We ran DFT-r2SCAN on BeCdSn2SbAs3 (Cm, No. 8) (-3.6% biaxial strain parallel to (001)) and found that its a-axis length is 8.202 Å, its b-axis lattice constant is 8.210 Å, its lattice parameter c is 7.291 Å, its density is 5.733 g/cc, its ⟨dNN⟩ is 2.404 Å and its minimum first-shell distance around Sb is 2.425 Å.